DFT results

Formula; Symmetry; System; Theory; Remark; Result
RuSb; Pnma, No. 62; -; RPBE; not checked against measurements; "ρ₀λ product along a (constant mean free path approximation) 15.9 ×10⁻¹⁶ Ω m²; ρ₀λ product along b (constant mean free path approximation) 9.13 ×10⁻¹⁶ Ω m²; c-axis ρ₀λ figure of merit in the constant-mean-free-path approximation 14.1 ×10⁻¹⁶ Ω m²; product of bulk resistivity and electron mean free path, averaged over current directions, with constant mean free path 12.3 ×10⁻¹⁶ Ω m²"
Ba; Cmcm, No. 63; crystal structure from r2SCAN, cell edges a, c, b in order of increasing length; r2SCAN + SOC; "the structure isn't fully relaxed; the lattice has imaginary phonons at 295 K in one or more functionals"; "ρ₀λ product along a (constant mean free path approximation) 32.9 ×10⁻¹⁶ Ω m²; ρ₀λ product along b (constant mean free path approximation) 35.7 ×10⁻¹⁶ Ω m²; c-axis ρ₀λ figure of merit in the constant-mean-free-path approximation 32.2 ×10⁻¹⁶ Ω m²; resistivity times electron mean free path (same λ for all states, from the directional mean of the conductivity) 33.5 ×10⁻¹⁶ Ω m²"
IrCuAl2; Cmme; r2SCAN structure, axes a < c < b; r2SCAN + SOC; -; "ρ₀λ product along a (constant mean free path approximation) 56.3 ×10⁻¹⁶ Ω m²; ρ₀λ product along b (constant mean free path approximation) 67.3 ×10⁻¹⁶ Ω m²; c-axis ρ₀λ figure of merit in the constant-mean-free-path approximation 129 ×10⁻¹⁶ Ω m²; resistivity times electron mean free path (same λ for all states, from the directional mean of the conductivity) 74.3 ×10⁻¹⁶ Ω m²"
L12 TaIr3; Pm-3m; r2SCAN structure; LAK; -; ρ₀ × λ, isotropic constant electron mean free path 14.6 ×10⁻¹⁶ Ω m²
LaPd2In; P63/mmc; r2SCAN structure; LAK; -; "ρ₀λ product along a (constant mean free path approximation) 11.5 ×10⁻¹⁶ Ω m²; c-axis ρ₀λ figure of merit in the constant-mean-free-path approximation 23.1 ×10⁻¹⁶ Ω m²; resistivity times electron mean free path (same λ for all states, from the directional mean of the conductivity) 13.8 ×10⁻¹⁶ Ω m²"
GaZnY; P6₃/mmc, No. 194; r2SCAN-relaxed structure; HSE06; -; "ρ₀λ product along a (constant mean free path approximation) 18.7 ×10⁻¹⁶ Ω m²; c-axis ρ₀λ figure of merit in the constant-mean-free-path approximation 29.6 ×10⁻¹⁶ Ω m²; resistivity times electron mean free path (same λ for all states, from the directional mean of the conductivity) 21.3 ×10⁻¹⁶ Ω m²"
half-Heusler PtMgSb; F4̄3m, No. 216; r2SCAN-relaxed structure; r2SCAN; -; ρ₀ × λ, isotropic constant electron mean free path 11.5 ×10⁻¹⁶ Ω m²
Ni₂B; I4/mcm, No. 140; -; RPBE; not checked against measurements; "ρ₀λ product along a (constant mean free path approximation) 9.34 ×10⁻¹⁶ Ω m²; c-axis ρ₀λ figure of merit in the constant-mean-free-path approximation 6.13 ×10⁻¹⁶ Ω m²; product of bulk resistivity and electron mean free path, averaged over current directions, with constant mean free path 7.95 ×10⁻¹⁶ Ω m²"
Pb₃Li₈; R3̄m, No. 166; r2SCAN-relaxed structure; r2SCAN + SOC; -; "ρ₀λ product along a (constant mean free path approximation) 20.2 ×10⁻¹⁶ Ω m²; c-axis ρ₀λ figure of merit in the constant-mean-free-path approximation 50.5 ×10⁻¹⁶ Ω m²; resistivity times electron mean free path (same λ for all states, from the directional mean of the conductivity) 25.2 ×10⁻¹⁶ Ω m²"
Zr5Al4; P63/mcm; r2SCAN structure; r2SCAN; -; "ρ₀λ product along a (constant mean free path approximation) 29.4 ×10⁻¹⁶ Ω m²; c-axis ρ₀λ figure of merit in the constant-mean-free-path approximation 11.7 ×10⁻¹⁶ Ω m²; resistivity times electron mean free path (same λ for all states, from the directional mean of the conductivity) 19.6 ×10⁻¹⁶ Ω m²"
AlPtHf; P6̄2c, No. 190; r2SCAN-relaxed structure; r2SCAN + SOC; -; "ρ₀λ product along a (constant mean free path approximation) 62.5 ×10⁻¹⁶ Ω m²; c-axis ρ₀λ figure of merit in the constant-mean-free-path approximation 21.0 ×10⁻¹⁶ Ω m²; resistivity times electron mean free path (same λ for all states, from the directional mean of the conductivity) 37.7 ×10⁻¹⁶ Ω m²"
Sn₅Ba; P6/mmm, No. 191; r2SCAN-relaxed structure; r2SCAN + SOC; -; "ρ₀λ product along a (constant mean free path approximation) 10.2 ×10⁻¹⁶ Ω m²; c-axis ρ₀λ figure of merit in the constant-mean-free-path approximation 47.9 ×10⁻¹⁶ Ω m²; resistivity times electron mean free path (same λ for all states, from the directional mean of the conductivity) 13.9 ×10⁻¹⁶ Ω m²"
Ni₂LaSi; R3̄m, No. 166; -; HSE06; not checked against measurements; "ρ₀λ product along a (constant mean free path approximation) 9.24 ×10⁻¹⁶ Ω m²; c-axis ρ₀λ figure of merit in the constant-mean-free-path approximation 25.5 ×10⁻¹⁶ Ω m²; product of bulk resistivity and electron mean free path, averaged over current directions, with constant mean free path 11.7 ×10⁻¹⁶ Ω m²"
fcc La; Fm3̄m, No. 225; r2SCAN-relaxed structure; HSE06; "the structure isn't fully relaxed; the lattice has imaginary phonons at 295 K in one or more functionals"; ρ₀ × λ, isotropic constant electron mean free path 8.61 ×10⁻¹⁶ Ω m²
AuBa; Pnma, No. 62; r²SCAN geometry, b < c < a setting; r2SCAN + SOC; -; "ρ₀λ product along a (constant mean free path approximation) 36.7 ×10⁻¹⁶ Ω m²; ρ₀λ product along b (constant mean free path approximation) 25.3 ×10⁻¹⁶ Ω m²; c-axis ρ₀λ figure of merit in the constant-mean-free-path approximation 34.8 ×10⁻¹⁶ Ω m²; resistivity times electron mean free path (same λ for all states, from the directional mean of the conductivity) 31.4 ×10⁻¹⁶ Ω m²"
Al₄La; I4/mmm, No. 139; r2SCAN-relaxed structure; r2SCAN; -; "ρ₀λ product along a (constant mean free path approximation) 15.0 ×10⁻¹⁶ Ω m²; c-axis ρ₀λ figure of merit in the constant-mean-free-path approximation 10.9 ×10⁻¹⁶ Ω m²; resistivity times electron mean free path (same λ for all states, from the directional mean of the conductivity) 13.3 ×10⁻¹⁶ Ω m²"